{"formula": "amorphous multicomponent oxide with In, Ga and Zn cations in a mole ratio of 1:3:6", "case": "O atom (neighbours Ga at 1.85 Å (which has 4 O), Zn at 1.89 Å (2 O), Zn at 1.90 Å (4 O); 3.25 Å from the defect) at an O vacancy with one H 4.0 Å away (charge 0; as H on metal; the missing O was bonded to 1 Ga and 3 Zn; the metals nearest to the vacant site are Zn at 1.6 Å, Zn at 1.7 Å, Zn at 1.8 Å, Zn at 3.5 Å and Zn at 3.5 Å)", "xc": "LAK on r²SCAN geometries", "remark": "a learned potential made the glass; this form is never the stable one in HSE06", "s-orbital spin population in the atom's PAW sphere [electrons]": 0.006, "np↑ − np↓ within the atomic PAW sphere [electrons]": 0.049}
{"formula": "amorphous InGaZnO4 (a-InGaZnO4)", "case": "In atom (neighbours O at 2.10, 2.11, 2.14, 2.19, 2.24 and 2.34 Å; nearest metal Ga at 2.94 Å; 8.13 Å from the defect) at an O vacancy holding one H (charge 0; as H on metal; the missing O was bonded to 2 Ga and 2 Zn; nearest metals Zn at 1.7 Å, Zn at 2.0 Å, Ga at 2.2 Å, Ga at 2.4 Å and Zn at 3.4 Å)", "xc": "HSE06 on r²SCAN geometries", "remark": "a learned potential made the glass; this form is never the stable one in HSE06", "s-orbital spin population in the atom's PAW sphere [electrons]": 0.002, "np↑ − np↓ within the atomic PAW sphere [electrons]": 0.001, "d-projected spin population within the atomic PAW sphere [electrons]": 0.001}
{"formula": "amorphous multicomponent oxide with In, Ga and Zn cations in a mole ratio of 2:1:1", "case": "H atom (neighbours Zn at 1.68 Å (which has 3 O), Zn at 1.77 Å (3 O), In at 2.44 Å (4 O); nearest O at 2.59 and 2.69 Å) at an O vacancy with one H 2.0 Å away (charge 0; as H on metal; the missing O was bonded to 1 In, 1 Ga and 1 Zn; the metals nearest to the vacant site are Ga at 1.7 Å, In at 2.3 Å, Zn at 2.6 Å, Zn at 2.9 Å and Ga at 3.4 Å)", "xc": "LAK on r²SCAN geometries", "remark": "a learned potential made the glass; this form is never the stable one in HSE06", "s-orbital spin population in the atom's PAW sphere [electrons]": 0.022}
{"formula": "amorphous oxide of Ga and Zn in the atomic ratio 2:1", "case": "Ga atom (neighbours O at 1.83, 1.85 and 1.94 Å; nearest metal Zn at 2.84 Å; 1.85 Å from the defect) with the most spin in its sphere at an O vacancy (charge +1; the missing O was bonded to 2 Ga and 1 Zn; nearest metals Ga at 1.9 Å, Zn at 2.5 Å, Zn at 2.9 Å, Ga at 3.2 Å and Ga at 3.5 Å)", "xc": "LAK on r²SCAN geometries", "remark": "a learned potential made the glass; this form is never the stable one in HSE06", "s-orbital spin population in the atom's PAW sphere [electrons]": 0.142, "np↑ − np↓ within the atomic PAW sphere [electrons]": 0.102, "d-projected spin population within the atomic PAW sphere [electrons]": 0.003}
{"formula": "amorphous oxide of Ga and Zn in the atomic ratio 1:1", "case": "Ga atom (neighbours O at 1.84, 1.85, 1.89 and 1.94 Å; nearest metal Zn at 3.00 Å; 4.5 Å from the defect) at an O vacancy holding one H (charge 0; as H on metal; the missing O was bonded to 1 Ga and 3 Zn; nearest metals Zn at 1.9 Å, Zn at 2.1 Å, Ga at 2.1 Å, Zn at 3.0 Å and Ga at 3.3 Å)", "xc": "LAK on r²SCAN geometries", "remark": "a learned potential made the glass; the structure isn't a minimum in HSE06; it may ionize in a larger cell; this form is never the stable one in HSE06", "s-orbital spin population in the atom's PAW sphere [electrons]": 0.007, "np↑ − np↓ within the atomic PAW sphere [electrons]": 0.001, "d-projected spin population within the atomic PAW sphere [electrons]": 0.000}
{"formula": "amorphous multicomponent oxide with In, Ga and Zn cations in a mole ratio of 1:4:1", "case": "In atom (neighbours O at 2.07, 2.09, 2.16, 2.20 and 2.38 Å; nearest metal Ga at 3.03 Å; 4.32 Å from the defect) at an O vacancy holding one H (charge 0; as H on metal; the missing O was bonded to 1 In and 2 Ga; nearest metals Ga at 1.7 Å, Ga at 2.1 Å, In at 3.0 Å, Ga at 3.2 Å and Ga at 3.3 Å)", "xc": "LAK on r²SCAN geometries", "remark": "a learned potential made the glass; it may ionize in a larger cell; this form is never the stable one in HSE06", "s-orbital spin population in the atom's PAW sphere [electrons]": 0.003, "np↑ − np↓ within the atomic PAW sphere [electrons]": -0.002, "d-projected spin population within the atomic PAW sphere [electrons]": 0.001}
{"formula": "amorphous oxide of Ga and Zn in the atomic ratio 1:5", "case": "H atom (neighbours Zn at 1.68 Å (which has 3 O), Zn at 1.68 Å (3 O); nearest O at 2.83 and 2.91 Å) at an O vacancy holding one H (charge 0; as H on metal; the missing O was bonded to 4 Zn; nearest metals Zn at 2.0 Å, Zn at 2.0 Å, Zn at 2.1 Å, Zn at 2.3 Å and Zn at 3.5 Å)", "xc": "r2SCAN", "remark": "a learned potential made the glass; it may ionize in a larger cell; this form is never the stable one in HSE06", "s-orbital spin population in the atom's PAW sphere [electrons]": 0.017}
{"formula": "amorphous Ga-Zn oxide (Ga:Zn = 1:2)", "case": "Ga atom (neighbours O at 1.86, 1.88, 1.88 and 1.92 Å; nearest metal Zn at 2.80 Å; 4.9 Å from the defect) at an O vacancy holding one H (charge 0; as H on metal; the missing O was bonded to 3 Ga; nearest metals Ga at 1.7 Å, Ga at 1.9 Å, Ga at 2.3 Å, Zn at 3.4 Å and Zn at 3.7 Å)", "xc": "r2SCAN", "remark": "a learned potential made the glass; it may ionize in a larger cell; this form is never the stable one in HSE06", "s-orbital spin population in the atom's PAW sphere [electrons]": 0.010, "np↑ − np↓ within the atomic PAW sphere [electrons]": 0.005, "d-projected spin population within the atomic PAW sphere [electrons]": 0.001}
{"formula": "amorphous multicomponent oxide with In, Ga and Zn cations in a mole ratio of 2:3:1", "case": "Ga atom (neighbours O at 1.80, 1.85 and 1.93 Å; nearest metal In at 2.99 Å; 1.68 Å from the defect) with the most spin in its sphere at an O vacancy with one H 2.3 Å away (charge 0; as H on metal; the missing O was bonded to 2 In and 1 Ga; the metals nearest to the vacant site are Ga at 1.7 Å, In at 1.8 Å, In at 2.5 Å, Ga at 2.9 Å and Zn at 3.1 Å)", "xc": "r2SCAN", "remark": "a learned potential made the glass; this form is never the stable one in HSE06", "s-orbital spin population in the atom's PAW sphere [electrons]": 0.046, "np↑ − np↓ within the atomic PAW sphere [electrons]": 0.062, "d-projected spin population within the atomic PAW sphere [electrons]": 0.009}
{"formula": "amorphous multicomponent oxide with In, Ga and Zn cations in a mole ratio of 1:2:1", "case": "In atom (neighbours O at 2.08, 2.10, 2.15, 2.20, 2.36 and 2.54 Å; nearest metal Ga at 3.06 Å; 4.1 Å from the defect) at an O vacancy holding one H (charge 0; as H on metal; the missing O was bonded to 1 In, 1 Ga and 1 Zn; nearest metals Zn at 1.7 Å, Ga at 2.0 Å, In at 2.6 Å, Ga at 3.1 Å and Ga at 3.3 Å)", "xc": "LAK on r²SCAN geometries", "remark": "a learned potential made the glass; it may ionize in a larger cell; this form is never the stable one in HSE06", "s-orbital spin population in the atom's PAW sphere [electrons]": 0.002, "np↑ − np↓ within the atomic PAW sphere [electrons]": 0.000, "d-projected spin population within the atomic PAW sphere [electrons]": 0.000}
{"formula": "amorphous oxide of Ga and Zn in the atomic ratio 5:1", "case": "O atom (neighbours Ga at 1.80 Å (which has 3 O), Ga at 1.82 Å (4 O); 3.53 Å from the defect) at an O vacancy holding one H (charge 0; as H on metal; the missing O was bonded to 3 Ga; nearest metals Ga at 1.8 Å, Ga at 1.9 Å, Ga at 2.5 Å, Ga at 3.0 Å and Zn at 3.0 Å)", "xc": "LAK on r²SCAN geometries", "remark": "a learned potential made the glass; this form is never the stable one in HSE06", "s-orbital spin population in the atom's PAW sphere [electrons]": 0.006, "np↑ − np↓ within the atomic PAW sphere [electrons]": 0.145}
{"formula": "amorphous In-Ga oxide (In:Ga = 1:2)", "case": "Ga atom (neighbours O at 1.81, 1.86 and 1.88 Å; H at 1.58 Å; nearest metal Ga at 2.90 Å; 1.58 Å from the defect) at an O vacancy holding one H (charge 0; as H on metal; the missing O was bonded to 1 In and 2 Ga; nearest metals Ga at 1.7 Å, In at 2.1 Å, Ga at 2.4 Å, In at 3.0 Å and Ga at 3.6 Å)", "xc": "LAK on r²SCAN geometries", "remark": "a learned potential made the glass; it may ionize in a larger cell; this form is never the stable one in HSE06", "s-orbital spin population in the atom's PAW sphere [electrons]": 0.007, "np↑ − np↓ within the atomic PAW sphere [electrons]": 0.014, "d-projected spin population within the atomic PAW sphere [electrons]": 0.003}